First-principles data

compound; symmetry; case; theory; remark; result
gas-phase F⁺ formation via e⁻ + NbF → Nb + F⁺ + 2e⁻; -; -; ωB97M-V//ωB97X-D3(BJ); not checked against measurements; Eth (thermochemical, 0 K) 23.31 eV
amorphous Al2O3 surface at a coverage of 7.2 OH per nm²; -; "surface Al atom (bonded to 5 O, and to F of the adsorbate; 3.5 Å below the adsorbate-free surface's top heavy atom) beside reacted XeF2 (split into Xe (with no bond to the surface) and 2 × F (on Al)), surface coverage 0.90 nm⁻²"; r2SCAN ΔSCF on r2SCAN+rVV10 geometries; "its lab check passed, but had no case like this; one small patch, and a learned potential made the glass; the surface is metastable, as it has a lower form; other products may be lower"; "binding energy offset of the aluminum 2p3/2 photoemission peak from the substrate's own peak -0.07 eV; initial-state Al 2p3/2 chemical shift referenced to the substrate signal -0.22 eV; final-state (screening) contribution to the Al 2p3/2 binding energy shift from the substrate line 0.15 eV"
K3Hg11; Immm; structure optimized with r2SCAN, axes chosen so that c > b > a; HSE06 + Boltzmann transport with a constant mean free path; not checked against measurements; "three-axis-averaged transverse orbital Δρ/ρ(0) at Bℓ = 100 T nm (ℓ the mean free path) 7.4 %; three-axis-averaged transverse orbital Δρ/ρ(0) at Bℓ = 1000 T nm (ℓ the mean free path) 150 %; longitudinal orbital magnetoresistance Δρ/ρ at Bℓ = 100 T nm, averaged over three axes 3.8 %; longitudinal orbital magnetoresistance Δρ/ρ at Bℓ = 1000 T nm, averaged over three axes 44 %"
zinc-doped Hf0.5Zr0.5O2, monoclinic P21/c polymorph, 3.12% cation-site substitution, 1.56% of O sites vacant as compensation; -; in-plane lattice fixed to the polar phase's (111) plane at 0% biaxial strain, most stable orientation of this phase, one Zr16Hf15ZnO63 special quasirandom structure; r2SCAN+rVV10; the monoclinic phase is strongly distorted; "mean Born dynamical charge of Zn 2.45 e; mean Born dynamical charge of Hf 5.22 e; mean Born dynamical charge of Zr 5.28 e; mean Born dynamical charge of O -2.62 e"
single Pd atom on freestanding 1T-PtS2 monolayer with two S vacancies at nearest sites on opposite faces; -; as adsorbed, periodic sheet model with 46 atoms; HSE06+rVV10 on r2SCAN+rVV10 geometries; -; "HOMO energy relative to the vacuum level on the atom's side -6.17 eV; lowest unoccupied molecular orbital (LUMO) energy with respect to the vacuum on the atom's side of the sheet -4.79 eV"
Ru(0001) with a terrace F coverage of 1.0 nm⁻²; -; etch step *RuF3 + *F → RuF4(g) (the Ru is an adatom, and takes F from the terrace), 1.01 nm² supercell; RPBE//r2SCAN+rVV10; "not checked against measurements; a higher saddle may lie on the way; a structure isn't fully relaxed"; "activation energy 0.62 eV; ETS − E_products(ads) 0.10 eV"
β-Si3N4; P63/m; vacancy of Si, net spin 1 μB at charge -3 and 0 μB at charge -4; r²SCAN; "an unsure charge correction; such values missed their lab check"; "free-to-bound emission linewidth at 0 K (electron capture in charge state -3) 0.60 eV; FWHM at 0 K of the luminescence from hole capture by a centre of charge -4 0.51 eV"
TiSi2; Fddd; free-standing 1.07 nm thick (001) film, with a the shortest axis and c the longest, 5 atomic layers, with 5.1 N atoms/nm² adsorbed in an ordered layer on the top face, 300 K, current along [100]; r²SCAN; "not checked against measurements; for the clean film: magnetic here, unlike the bulk, perhaps spuriously; for the clean film: functionals differ widely on its moments"; fraction of the adsorbate-free film's ballistic conductance along the same lattice direction 0.965
molybdenum; Im-3m; F occupying an interstitial site at a ⟨100⟩ dislocation of edge character, b = ⟨100⟩, line direction ⟨011⟩, slip plane (011), defect spacing of 8.9 Å along the line; GGA-PBEsol; -; "bulk value of the shortest F bond length 2.02 angstrom; Löwdin charge of F in the bulk -0.32 e"
bond cleavage in TaF2* yielding TaF* + F* on ε-TaN(10-11) terminated by N atoms; -; -; harmonic transition-state theory on RPBE//rev-vdW-DF2; -; "log10 k_fwd (s⁻¹) at 200 °C 6.9; log10 k_fwd (s⁻¹) at 300 °C 8.0; log10 k_fwd (s⁻¹) at 400 °C 8.7; log10 of the site-normalized backward rate constant in s⁻¹ at unit coverages, 300 °C 4.9"
O solute at the Σ5(210)[001] STGB in fcc Rh; -; one solute per 0.81 nm² of boundary area; GGA-PBEsol; the same calculation in r2SCAN missed its lab check; solute binding energy at the most stable site relative to an interstitial site in bulk Rh, negative if bound -1.65 eV
RuAl(110) (clean surface); -; "O atom (in CHO2; bonded to C, and to Al and Ru of the surface) of reacted HCOOH (split into CHO2 (on Al and Ru) and H (on Ru)), surface coverage 1.00 nm⁻²"; r2SCAN ΔSCF on r2SCAN+rVV10 geometries; "its lab check passed, but had no case like this; other products may be lower"; EB(O 1s) (EF = 0, calibrated to one experimental line) 531.30 eV